| formula | symmetry | case | functional | remark | result |
|---|---|---|---|---|---|
| zinc-blende ZnS | - | H at an interstitial site (Hᵢ) | r²SCAN with HSE06 band edges | - | highest thermodynamically stable charge state 1 e; lowest stable charge state -1 e |
| cubic Mg1 Se4 Zn3 | P4̄3m, #215 | Sb at the Se position (SbSe), atomically ordered alloy | r²SCAN with HSE06 band edges | a charge may not be stable; a further charge may be stable; this method missed its lab check | highest thermodynamically stable charge state 4 e |
| galena (PbS) | - | Bi at the Pb position (BiPb) | HSE06 hybrid DFT | a further charge may be stable; this method missed its lab check | highest thermodynamically stable charge state 1 e; lowest stable charge state 0.00 e |
| cubic S3 Se1 Zn4 | P4̄3m, #215 | Cl at an interstitial site (Clᵢ), atomically ordered alloy | HSE06 hybrid DFT | a lower state may be missing; the guest may have taken a host atom's site; a further charge may be stable; this method missed its lab check | highest thermodynamically stable charge state 1 e |
| tausonite (SrTiO₃) | - | Sc at the Sr position (ScSr) | HSE06 hybrid DFT | a further charge may be stable; this method missed its lab check | highest thermodynamically stable charge state 1 e; lowest stable charge state 0.00 e |
| wurtzite BeO | P6₃mc, #186 | Ta at an interstitial site (Taᵢ) | DD-RSH-CAM | a lower state may be missing; this method missed its lab check | highest thermodynamically stable charge state 5 e; lowest stable charge state -5 e |
| C-type Sc₂O₃ | - | Ba at the Sc position (BaSc), substitutional site 8a, coordination number 6 with O ligands, mean bond length at the site 2.12 Å | DD-RSH-CAM | this method missed its lab check | highest thermodynamically stable charge state 3 e; lowest stable charge state -1 e |
| zinc-blende GaP | - | Bi at the Ga position (BiGa) | r²SCAN with HSE06 band edges | - | highest thermodynamically stable charge state 2 e; lowest stable charge state 0.00 e |
| hexagonal La2O3 | P-3m1 | Au on La's site | DD-RSH-CAM | a further charge may be stable; the carriers may be the host's own; a charge may not be stable | highest thermodynamically stable charge state 4 e |
| triclinic Ge4 S3 Se1 | P1̄, #2 | C at the S position (CS), ordered compound, not a random alloy, Wyckoff site 2i, 3 × Ge at d_avg = 2.43 Å | r²SCAN+rVV10 with HSE06 band edges | - | highest thermodynamically stable charge state 0.00 e; lowest stable charge state -2 e |
| luzonite Ga₃AlAs₄ | - | Cr at the Al position (CrAl), atomically ordered alloy | DD-RSH-CAM | a charge may not be stable; this method missed its lab check | highest thermodynamically stable charge state 1 e |
| YAG (Y₃Al₅O₁₂) | - | Sc at the Y position (ScY) | DD-RSH-CAM | the carriers may be the host's own; a charge may not be stable; a further charge may be stable | highest thermodynamically stable charge state 2 e; lowest stable charge state -1 e |
| tetragonal Al1 In1 P2 | P4̄m2, #115 | Mn at the Al position (MnAl) | r²SCAN with HSE06 band edges | this method missed its lab check | highest thermodynamically stable charge state 1 e; lowest stable charge state -1 e |
| orthorhombic C1 N4 Si2 | Aea2, #41 | Bi at the Si position (BiSi) | r²SCAN with HSE06 band edges | a further charge may be stable; this method missed its lab check | highest thermodynamically stable charge state 1 e |
| tetragonal GeO₂ | - | W at the Ge position (WGe) | DD-RSH-CAM | a further charge may be stable | highest thermodynamically stable charge state 2 e; lowest stable charge state 0.00 e |
| cubic Al3 Ga1 P4 | P4̄3m, #215 | F at the P position (FP), atomically ordered alloy | r²SCAN with HSE06 band edges | a further charge may be stable | highest thermodynamically stable charge state 2 e; lowest stable charge state 0.00 e |
| greenockite (CdS) | - | Gd at the Cd position (GdCd) | HSE06 hybrid DFT | this method missed its lab check | highest thermodynamically stable charge state 1 e; lowest stable charge state 0.00 e |
| monoclinic Al7 N8 Sc1 | Cm, #8 | Pb at the Sc position (PbSc), atomically ordered alloy | HSE06 hybrid DFT | this method missed its lab check | highest thermodynamically stable charge state 1 e; lowest stable charge state -1 e |
| cubic Al1 As8 Ga7 | F4̄3m, #216 | Cl at an interstitial site (Clᵢ), atomically ordered alloy | HSE06 hybrid DFT | a lower state may be missing; this method missed its lab check | highest thermodynamically stable charge state 1 e; lowest stable charge state -1 e |
| tetragonal Al2 As1 Sb1 | P4̄m2, #115 | Nb at the Al position (NbAl), atomically ordered alloy | r²SCAN+rVV10 with HSE06 band edges | - | highest thermodynamically stable charge state 1 e; lowest stable charge state 0.00 e |
| tetragonal perovskite PbTiO₃ | - | Mo at an interstitial site (Moᵢ) | DD-RSH-CAM | a lower state may be missing; a further charge may be stable; this method missed its lab check | highest thermodynamically stable charge state 6 e; lowest stable charge state 0.00 e |
| 3R-MoS₂ | R3m, #160 | Au at the Mo position (AuMo) | HSE06 hybrid DFT | a charge may not be stable | highest thermodynamically stable charge state 1 e; lowest stable charge state -2 e |
| monoclinic Al3 N4 Y1 | Cm, #8 | Pt at the Al position (PtAl), chemically ordered alloy, 2a site, 4 N neighbors, mean bond length 1.95 Å | DD-RSH-CAM | a further charge may be stable | highest thermodynamically stable charge state 3 e; lowest stable charge state -3 e |
| 2H-MoSe₂ | P6₃/mmc, #194 | Rh at the Mo position (RhMo) | HSE06 hybrid DFT | a further charge may be stable | highest thermodynamically stable charge state 1 e |